formula, symmetry, system, theory, mean electron mass [m_e]
C₁₄H₄Br₁₀, "P1̄, #2", pressure: 1 GPa, HSE06+D3, 0.63
Li6AsSb, P-6m2, -, DFT-r2SCAN, 0.30
TlNa₄Cl₅, "Immm, #71", -, r2SCAN+rVV10, 0.99
C₆H₈Ga₂O₄, "P1̄, #2", -, TM, 0.69